{"compound": "clean W(110)", "system": "(cyclopentadienyl)trimethoxohafnium adsorbed on a full inhibitor layer of butanethiol (bound by BuSH → C4H9S* + ½ H2; 6.1 per nm²), less one molecule per cell,, slab cell with a surface area of 1.48 nm²", "method": "transition-state theory on rev-vdW-DF2//r2SCAN+rVV10", "remark": "not checked against measurements; the reference layer relaxed to a lower form; with estimated vibrations", "decadic logarithm of the molecular desorption rate constant in s⁻¹ at 150 °C": 12.1}
{"compound": "(-111) facet of monoclinic HfO2 bearing 2.3 terminal and 2.3 bridging hydroxyl (OH) groups per square nanometer", "system": "HfCl4 adsorbed on a full inhibitor layer of aniline (bound by aniline + OH* → C6H6N* + H2O; 4.6 per nm²), slab cell with a surface area of 1.31 nm²", "method": "transition-state theory on HSE06-D3(BJ)//r2SCAN+rVV10", "remark": "not checked against measurements; with estimated vibrations", "decadic logarithm of the molecular desorption rate constant in s⁻¹ at 150 °C": 12.3}
{"compound": "clean Ru(0001)", "system": "bis(cyclopentadienyl)dimethylhafnium adsorbed on a full inhibitor layer of (dimethylamino)trimethylsilane (bound by SiMe3(NMe2) → SiC5H14N* + ½ H2; 1.9 per nm²), slab cell with a surface area of 1.57 nm²", "method": "transition-state theory on rev-vdW-DF2//r2SCAN+rVV10", "remark": "not checked against measurements; with estimated vibrations", "decadic logarithm of the molecular desorption rate constant in s⁻¹ at 150 °C": 12.8}
{"compound": "clean Cu(111)", "system": "tricarbonyl(1,3-cyclohexadiene)ruthenium adsorbed on a full inhibitor layer of aniline (bound by aniline → C6H6N* + ½ H2; 5.4 per nm²), slab cell with a surface area of 1.48 nm²", "method": "transition-state theory on optB88-vdW//r2SCAN+rVV10", "remark": "not checked against measurements; with estimated vibrations", "decadic logarithm of the molecular desorption rate constant in s⁻¹ at 150 °C": 12.4}
{"compound": "Cu2O(100) with 5.6 bridging OH per nm² (a model of copper's native oxide), carrying the product of O-H* + MoO2(acac)2 → O-MoO2(acac)* + Hacac", "system": "H2 adsorbed, slab cell with a surface area of 1.43 nm²", "method": "transition-state theory on rev-vdW-DF2//r2SCAN+rVV10", "remark": "not checked against measurements; the precursor's own reaction is doubtful", "decadic logarithm of the molecular desorption rate constant in s⁻¹ at 450 °C": 13.2}
{"compound": "O-Mo(NtBu)2(NMe2)* on amorphous TiO2 (4.1 OH nm⁻²) formed from (tBuN)2(NMe2)2Mo and O-H* by HNMe2 elimination", "system": "H2 adsorbed, slab cell with a surface area of 1.46 nm²", "method": "transition-state theory on ωB97M-V//r2SCAN+rVV10", "remark": "not checked against measurements; one patch of a glass that a learned potential made; the precursor's own reaction is doubtful", "decadic logarithm of the molecular desorption rate constant in s⁻¹ at 150 °C": 12.7, "decadic logarithm of the molecular desorption rate constant in s⁻¹ at 250 °C": 13.0}
{"compound": "amorphous SiO2 with 4.1 OH per nm²", "system": "bis(N,N'-diisopropylacetamidinato)cobalt adsorbed on a full inhibitor layer of (dimethylamino)trimethylsilane (bound by SiMe3(NMe2) + H* → SiC3H9* + C2H7N; 2.8 per nm²), 1.45 nm² cell", "method": "transition-state theory on r2SCAN+rVV10", "remark": "not checked against measurements; one patch of a glass that a learned potential made; the slab has a lower form; with estimated vibrations", "decadic logarithm of the molecular desorption rate constant in s⁻¹ at 150 °C": 11.7}
{"compound": "NH-functionalized TiN(111) with all sites of the next N plane taken by NH", "system": "tricarbonyl(2,3-dimethylbutadiene)ruthenium adsorbed, slab cell with a surface area of 0.93 nm²", "method": "transition-state theory on rev-vdW-DF2//r2SCAN+rVV10", "remark": "not checked against measurements", "decadic logarithm of the molecular desorption rate constant in s⁻¹ at 150 °C": 12.8}
{"compound": "Si(110) at 1 ML H coverage (one H on every top-layer Si)", "system": "Mo(CO)6 adsorbed, slab cell with a surface area of 1.25 nm²", "method": "transition-state theory on HSE06-D3(BJ)//r2SCAN+rVV10", "remark": "not checked against measurements", "decadic logarithm of the molecular desorption rate constant in s⁻¹ at 150 °C": 12.7}
{"compound": "fully H-covered 4H-SiC(0001) with one adatom on each top Si site", "system": "MoF6 adsorbed, slab cell with a surface area of 0.98 nm²", "method": "transition-state theory on optB88-vdW//r2SCAN+rVV10", "remark": "not checked against measurements; an electron probably moves on adsorption; on the hexagonally stacked one of this polytype's two terraces", "decadic logarithm of the molecular desorption rate constant in s⁻¹ at 150 °C": 12.8}
{"compound": "bare Rh(111)", "system": "MoO2Cl2 adsorbed on a full inhibitor layer of butanethiol (bound by BuSH → C4H9S* + ½ H2; 7.0 per nm²), 0.99 nm² cell", "method": "transition-state theory on r2SCAN+rVV10", "remark": "not checked against measurements; r2SCAN+rVV10's magnetism here may be an artefact; with estimated vibrations", "decadic logarithm of the molecular desorption rate constant in s⁻¹ at 250 °C": 12.6}
{"compound": "Mo(110)-(2×1)-O (0.5 ML, threefold hollow sites)", "system": "bis(ethylcyclopentadienyl)ruthenium adsorbed on a full inhibitor layer of aniline (bound by aniline → C6H6N* + ½ H2; 3.9 per nm²), slab cell with a surface area of 1.82 nm²", "method": "transition-state theory on rev-vdW-DF2//r2SCAN+rVV10", "remark": "not checked against measurements; with estimated vibrations", "decadic logarithm of the molecular desorption rate constant in s⁻¹ at 150 °C": 12.4}
{"compound": "wurtzite CoO(0001) with 5.7 bridging OH per nm² (a model of cobalt's native oxide), carrying the product of O-H* + Mo(NMe2)4 → O-Mo(NMe2)3* + HNMe2", "system": "H2 adsorbed, slab cell with a surface area of 1.40 nm²", "method": "transition-state theory on optB88-vdW//r2SCAN+rVV10", "remark": "not checked against measurements; the precursor's own reaction is doubtful; the reference surface relaxed to a lower form; this method nearly closes the oxide's gap", "decadic logarithm of the molecular desorption rate constant in s⁻¹ at 450 °C": 13.2}
{"compound": "amorphous Ta2O5, 4.7 OH per nm², after the RuCpEt(CO)2 reaction O-H* + RuCpEt(CO)2 → O-Ru(C5H5)(CO)2* + C2H6", "system": "H2 adsorbed, slab cell with a surface area of 1.27 nm²", "method": "transition-state theory on rev-vdW-DF2//r2SCAN+rVV10", "remark": "not checked against measurements; one patch of a glass that a learned potential made; the slab has a lower form", "decadic logarithm of the molecular desorption rate constant in s⁻¹ at 450 °C": 13.1}
{"compound": "amorphous WO3 with 4.1 OH per nm² (a model of tungsten's native oxide), carrying the product of Mo(C6H6)2 → Mo(C6H6)* + C6H6", "system": "H2 adsorbed, 1.46 nm² cell", "method": "transition-state theory on r2SCAN+rVV10", "remark": "not checked against measurements; one patch of a glass that a learned potential made; the precursor's own reaction is doubtful", "decadic logarithm of the molecular desorption rate constant in s⁻¹ at 350 °C": 13.1, "decadic logarithm of the molecular desorption rate constant in s⁻¹ at 450 °C": 13.1}
{"compound": "amorphous Si3N4 with 4.3 NH2 and 4.3 NH per nm², carrying the product of N-H* + Ru(acac)2(CO)2 → N-Ru(acac)(CO)2* + Hacac", "system": "H2 adsorbed, slab cell with a surface area of 2.33 nm²", "method": "transition-state theory on rev-vdW-DF2//r2SCAN+rVV10", "remark": "not checked against measurements; one patch of a glass that a learned potential made; the precursor's own reaction is doubtful; the slab has a lower form", "decadic logarithm of the molecular desorption rate constant in s⁻¹ at 150 °C": 12.9}
{"compound": "hydroxylated wurtzite ZnO(0001) (5.6 bridging OH/nm²)", "system": "tetrakis(dimethylamido)hafnium adsorbed on a full inhibitor layer of butanethiol (bound by BuSH + OH* → C4H9S* + H2O; 5.5 per nm²), slab cell with a surface area of 1.44 nm²", "method": "transition-state theory on optB88-vdW//r2SCAN+rVV10", "remark": "not checked against measurements; the polar slab has an unscreened field; with estimated vibrations", "decadic logarithm of the molecular desorption rate constant in s⁻¹ at 150 °C": 11.4, "decadic logarithm of the molecular desorption rate constant in s⁻¹ at 250 °C": 12.9}
{"compound": "clean Co(0001)", "system": "bis(cyclopentadienyl)cobalt adsorbed on a full inhibitor layer of acetic acid (bound by AcOH → C2H3O2* + ½ H2; 6.8 per nm²), slab cell with a surface area of 1.47 nm²", "method": "transition-state theory on optB88-vdW//r2SCAN+rVV10", "remark": "not checked against measurements; its electronic state is in doubt; with estimated vibrations", "decadic logarithm of the molecular desorption rate constant in s⁻¹ at 150 °C": 12.7}